DFT results

B₅N₄Sb (Imm2) by PET-MAD-S 1.6 (machine-learned potential) => lowest optical phonon frequency at Γ (imaginary shown as negative) -487.2 1/cm